Computed values

Compound	Symmetry	Case	Theory	Remark	Result
amorphous HfO2 with 6.7 OH/nm²	-	tetrakis(ethylmethylamido)hafnium adsorbed on a full inhibitor layer of (dimethylamino)trimethylsilane (bound by SiMe3(NMe2) + H* → SiC3H9* + C2H7N; 2.5 per nm²), less one molecule per cell,, A = 1.19 nm², P = 10 Pa	transition-state theory on r²SCAN+rVV10	not checked against measurements; crowded by its periodic images; one patch of a glass that a learned potential made; with estimated vibrations	log10 of the equilibrium fractional coverage by the intact molecule, ignoring reactions (250 °C) -5.8
product complex of the gas-phase protolysis Ti(N(CH3)2)4 + HCOOH → Ti(N(CH3)2)3(HCOO) + HN(CH3)2	-	singlet state	r²SCAN-D4//ωB97X-D3(BJ)	not checked against measurements	enthalpy at 298 K relative to the separated reactants -134.9 kJ/mol
an isolated pair of neutral Be and Mg atoms	-	lowest electronic state found, positive if the Mg end is positive	scalar-relativistic r²SCAN	-	dipole moment (0.25 Å apart) -2.38 D; dipole moment (0.3 Å apart) -1.22 D; dipole moment (0.35 Å apart) -1.29 D; dipole moment (0.4 Å apart) -1.13 D; dipole moment (0.45 Å apart) -0.92 D; dipole moment (0.5 Å apart) -0.71 D
α-quartz O2Si	P3221	point defect P_{Si}, charge 0, spin 1/2, about C2 symmetry, nucleus: O with 1 P at 1.59 Å and 1 Si at 1.63 Å, 1.59 Å from the atom with the most spin, mean of 2 alike	PBEsol on HSE06 geometries	this charge is never the stable one	isotropic ¹⁷O hyperfine coupling a -24.4 MHz; axial ¹⁷O hyperfine coupling b (A∥ = a + 2b) -4.47 MHz; quadrupole coupling eQVzz/h of ¹⁷O -7.35 MHz; net spin on the atom (in its Voronoi cell) 0.029 electrons
elementary step COH* → OH* + C* on Al-terminated θ-phase CuAl2(001)	-	-	harmonic transition-state theory on RPBE//rev-vdW-DF2	-	log10 of the forward rate constant in s⁻¹ (200 °C) 7.2; log10 of the forward rate constant in s⁻¹ (300 °C) 8.2; log10 of the forward rate constant in s⁻¹ (400 °C) 8.8; log10 of the backward rate constant in s⁻¹ (300 °C, per site at unit coverages) -4.4
B2 AlPd	-	monocrystalline, zero surface specularity, mean over crystallographic orientations	r²SCAN + spin-orbit coupling + a Boltzmann size-effect model	not checked against measurements; its bulk resistivity comes from a calculation that missed its lab check	square-wire resistivity at 295 K (5 nm wide) 24.6 μΩ cm; square-wire resistivity at 295 K (10 nm wide) 16.2 μΩ cm; square-wire resistivity at 295 K (20 nm wide) 11.9 μΩ cm; square-wire resistivity at 295 K (50 nm wide) 9.18 μΩ cm
amorphous indium-zinc oxide (1:1 In:Zn)	-	In atom (with a share of the trapped electrons; neighbours O at 2.05, 2.19 and 2.21 Å; nearest metal Zn at 2.64 Å; 4.04 Å from the defect) at interstitial H (charge -1; as a hydroxyl; nearest metals Zn at 2.4 Å, Zn at 2.6 Å, Zn at 2.7 Å, Zn at 2.7 Å and Zn at 2.9 Å)	r2SCAN	such values missed their lab check, which had only other elements; a learned potential made the glass; it may ionize in a larger cell; metals trap two of the electrons, and in HSE06 such forms are almost never as stable as charge +1; includes a lasting rearrangement of the glass	quadrupole coupling C_Q of ¹¹⁵In -425 MHz; field-gradient asymmetry η 0.48
wurtzite GaN	P63mc	Ge on Ga's site next to a vacancy of Ga, in its lowest form at each charge	DD-r²SCAN	not checked against measurements	lowest principal value of the elastic dipole (positive if it expands the crystal) (charge -1, Fermi level at the valence band top) 0.0 eV; middle principal value of the elastic dipole (positive if it expands the crystal) (charge -1, Fermi level at the valence band top) 2.3 eV; highest principal value of the elastic dipole (positive if it expands the crystal) (charge -1, Fermi level at the valence band top) 2.4 eV
amorphous indium-gallium oxide (1:1 In:Ga)	-	O atom (bonded to 4 In; 3.19 Å from the defect) at an O vacancy (charge +2; the missing O was bonded to 4 In; nearest metals In at 2.1 Å, In at 2.2 Å, In at 2.5 Å, In at 2.7 Å and Ga at 3.7 Å)	r2SCAN	such values missed their lab check; a learned potential made the glass	quadrupole coupling C_Q of ¹⁷O 3.83 MHz; field-gradient asymmetry η 0.51
fcc Cu Σ3(111)[1-10] symmetric tilt GB (coherent twin) with W solute	-	substitutional (Cu replaced), solute loading 1.51 atoms per nm²	r²SCAN + Landauer transport	this method missed its lab check on pure metals' clean boundaries; the solute hardly binds there; the solute's site lies off the boundary plane; may not be converged	specific resistance added to the clean boundary's 0.488 fΩ m²; specific resistance 0.513 fΩ m²; mean electron reflection probability 36.4 %; Landauer conductance per area 0.7095 ×10¹⁵ S/m²
AsGeSe	Pnna	point defect C_{i}, under the most favourable growth conditions for the dopant, Δμ_C = 0 eV relative to the elemental phase	r²SCAN+rVV10 with HSE06 band edges	a lower state may be missing; not checked against measurements	formation energy with Fermi level at valence band top (charge +3) 2.87 eV; formation energy with Fermi level at valence band top (charge +2) 2.61 eV; formation energy with Fermi level at valence band top (charge +1) 2.35 eV; formation energy with Fermi level at valence band top (charge 0) 3.27 eV; formation energy with Fermi level at valence band top (charge -1) 4.92 eV; formation energy with Fermi level at valence band top (charge -2) 6.65 eV
amorphous InGaZnO4	-	In atom (neighbours O at 2.09, 2.17, 2.17, 2.23 and 2.53 Å; H at 1.86 Å; nearest metal Zn at 3.01 Å; 1.86 Å from the defect) at an O vacancy holding one H (charge +1; as H on metal; the missing O was bonded to 2 In and 1 Zn; nearest metals In at 2.1 Å, In at 2.1 Å, Zn at 2.3 Å, Ga at 2.9 Å and Zn at 3.1 Å)	LAK ΔSCF on r²SCAN geometries	not checked against measurements; a learned potential made the glass; the structure isn't a minimum in HSE06; without the cell's charged background, about 0.2 eV higher per unit of positive charge	core-level In 3d binding-energy shift (relative to its element's mean in the defect-free film) 0.26 eV
the reaction Ta((CH3)3CNH)(NH2)* → Ta((CH3)3CNH2)(NH)* on N-terminated ε-TaN(10-11)	-	-	optB88-vdW//rev-vdW-DF2	this method puts whole depositions too far uphill	reaction energy (each species adsorbed separately) 0.39 eV
amorphous 2:1:2 indium-gallium-zinc oxide	-	O atom (bonded to 3 In at 2.11 to 2.15 Å), defect-free, melt-quenched sample 1	LAK on r²SCAN geometries	such values missed their lab check; a learned potential made the glass	quadrupole coupling C_Q of ¹⁷O 3.93 MHz
(0001)-oriented wurtzite Al0.75Sc0.25N between shorted (110)-oriented tungsten electrodes	-	8 cation planes thick, ordered alloy with zigzag chains of the rarer cation, bcc W strained to fit the film, abrupt single-domain model, at the interface that the polarization points toward	r²SCAN+rVV10	not checked against measurements; the electrode is strained by up to 6.7%	areal density of contacts from the film's N to the electrode's W 1.4 per nm²; shortest length of contacts from the film's N to the electrode's W 2.64 Å; mean length of contacts from the film's N to the electrode's W 2.64 Å; areal density of contacts from the film's Al to the electrode's W 19.5 per nm²; shortest length of contacts from the film's Al to the electrode's W 2.79 Å; mean length of contacts from the film's Al to the electrode's W 3.01 Å
4H-CSi	-	point defect V_{Si}, 4H polytype, charge -3, spin 1/2, on the quasi-cubic site of Si, about Cs symmetry, nucleus: C with 3 Si at 1.78 to 1.79 Å, 3.39 Å from the atom with the most spin, mean of 2 alike	PBEsol on HSE06 geometries	a mean over unlike nuclei or directions	isotropic ¹³C hyperfine coupling a 14.7 MHz; axial ¹³C hyperfine coupling b (A∥ = a + 2b) 9.49 MHz; net spin on the atom (in its Voronoi cell) 0.107 electrons
Al	Fm-3m	free-standing 0.87 nm diameter [100] nanowire, 15 atoms per repeat	PBEsol on rescaled r²SCAN geometries	this method missed its lab check on elements' work functions	work function 4.25 eV
fcc Rh	-	Si_{Rh}-V_{Rh} complex, minimum-energy geometry along the jump path	r2SCAN	the same calculation in PBEsol missed its lab check	relaxation volume -6.6 Å³
formation of the RhCl⁺/O⁻ ion pair in electron collisions with free RhOCl molecules	-	-	r²SCAN-D4//ωB97X-D3(BJ)	not checked against measurements	thermochemical threshold energy at 0 K 11.61 eV
reaction Rh(acac)2* → Rh(acac)* + acac* on Al/Rh-terminated RhAl(110)	-	acac: acetylacetonate	optB88-vdW//rev-vdW-DF2	the same calculation in rev-vdW-DF2 missed its lab check; the barrier may be far too high, as the path may not begin at the reactant's lowest pose	activation barrier from the adsorbed reactant 0.78 eV
amorphous Ta2O5 with 4.7 OH/nm²	-	reaction O-H* + Ru(tmm)(CO)3 → O-Ru(CO)3(tmm·H)* (Ru(tmm)(CO)3 = tricarbonyl(trimethylenemethane)ruthenium) at a full inhibitor layer of acetic acid (bound by AcOH + OH* → C2H3O2* + H2O; 3.9 per nm²), less one molecule per cell,, supercell area of 1.27 nm²	HSE06-D3(BJ)//r²SCAN+rVV10	not checked against measurements; one patch of a glass that a learned potential made; the slab has a lower form	transition-state energy (relative to the separated reactants) -0.11 eV; activation barrier (from the adsorbed state) 1.15 eV; shift of the transition-state energy by the inhibitor (inhibited less uninhibited surface, each at its best site) -0.24 eV; reaction energy (from the separated reactants to the adsorbed products) -0.82 eV
gaseous MoCl	-	name: molybdenum monochloride	r²SCAN-D4//ωB97X-D3(BJ)	not checked against measurements; a ground state's spin is unsure	adiabatic electron affinity 1.17 eV; anion vertical detachment energy 1.39 eV
Ga + Pt system (two neutral atoms in free space)	-	lowest electronic state found, classical scattering, repulsive part of the potential, vs. center-of-mass energy	scalar-relativistic r²SCAN	not checked against measurements	momentum-transfer cross section (at 100 eV) 4.58 Å²; momentum-transfer cross section (at 300 eV) 2.99 Å²; momentum-transfer cross section (at 1000 eV) 1.70 Å²; momentum-transfer cross section (at 3000 eV) 0.953 Å²
ScSi	Cmcm	off-center Cl on the Sc site	LAK + defect scattering theory	not checked against measurements	residual resistivity in the dilute limit (averaged over directions) 52.7 μΩ cm per at.%
initially bare bixbyite In2O3(111), after replacing 5.1 O per nm² by 2 F each	-	1.78 nm² cell	HSE06//r²SCAN+rVV10	a rebuilt layer, which a real surface needn't reach	shift of the vacuum level from the unmodified surface (against the potential deep in the slab) 0.68 eV
Mo adatom adsorbed above the outer S atomic plane of free-standing monolayer Janus 2H-MoSSe	-	-	r²SCAN+rVV10	the same atoms are lower as another defect; such values missed their lab check	transition level above valence band (+1/0) 1.10 eV; transition level below conduction band (+1/0) 0.56 eV; transition level relative to the vacuum level (+1/0) -4.78 eV; transition level above valence band (0/-1) 1.92 eV; transition level below conduction band (0/-1) -0.25 eV; transition level relative to the vacuum level (0/-1) -3.96 eV
Pt_Ir in the outermost atomic layer of Ir(111)	-	-	BEEF-vdW on rescaled rev-vdW-DF2 geometries	the same calculation in rev-vdW-DF2 missed its lab check on pure metals	substitution energy (Pt taken from solid Pt, Ir returned to solid Ir) -0.33 eV; segregation energy (from the like site 4.4 Å deep, negative if this site is favored) -0.57 eV
one Zr atom on free-standing monolayer 1H-MoS2 with a 21.8° tilt boundary of pentagons and heptagons, with S-S bonds	-	-	HSE06+rVV10 on r²SCAN+rVV10 geometries	the same calculation in r2SCAN+rVV10 missed its lab check	binding energy (at its deepest site, against the free atom, positive if bound) 8.84 eV; energy relative to the free atom (at the transition state for passing through) -6.83 eV; energy relative to an adatom on the pristine sheet (at its deepest site) -5.71 eV; energy relative to an adatom on the pristine sheet (at the transition state for passing through) -3.70 eV
Ga2O3 in the amorphous phase	-	O atom (bonded to 3 Ga at 1.84 to 2.01 Å) (the higher in coupling of 2 such), defect-free, melt-quenched sample 3	LAK on r²SCAN geometries	such values missed their lab check; a learned potential made the glass	quadrupole coupling C_Q of ¹⁷O 5.73 MHz
free-standing (001) slab of polar orthorhombic (Pca21) ZrO2 with 12 cation layers	-	[001] polar axis, 1×2 in-plane supercell, 1 extra O²⁻ on the positive surface and 1 missing from the negative surface per 53 Å²	r²SCAN+rVV10	the same calculation in HSE06 missed its lab check; the k-mesh can miss a band edge	ionisation energy (from the bulk band edge, polarization's positive face) 7.44 eV; ionisation energy (from the bulk band edge, polarization's negative face) 7.66 eV
dissociative electron attachment to gas-phase Ru(NH2) giving Ru⁻ + NH2	-	-	B2GP-PLYP-D3(BJ)//ωB97X-D3(BJ)	not checked against measurements; an atom's spin-orbit lowering may be too small	thermochemical threshold energy at 0 K 1.78 eV
hafnon (HfO4Si)	-	point defect Sb_{Hf}, most favourable atomic arrangement for each defect charge	HSE06	not checked against measurements	transition level above valence band (+1/-1) 3.20 eV; pressure coefficient of the transition level's height above the valence band (+1/-1) 50 meV/GPa; pressure coefficient of the transition level's depth below the conduction band (+1/-1) -26 meV/GPa